Simulation summary

r2SCAN predicts that YLa3O6 in Ia-3, no. 206 has an energy offset between the first and second valence bands of 0.12 eV. r²SCAN+rVV10 gives antimony phosphate in Pnma, no. 62 an energy offset between the first and second valence bands of 0.00 eV.